Simulation summary

Sr6MnO8 in Fm-3m by r²SCAN => maximum magnetic moment on an individual atom 2.69 Bohr magnetons, magnetisation μ_0M 0.00 T, ferromagnetic stabilization energy relative to the lowest competing magnetic order -1 meV per magnetic atom
CdNi8Co3(PO4)8 in P1 by r²SCAN+U (remark: the magnetic order is undecided) => maximum magnetic moment on an individual atom 2.61 Bohr magnetons, magnetisation μ_0M 0.14 T, ferromagnetic stabilization energy relative to the lowest competing magnetic order -5 meV per magnetic atom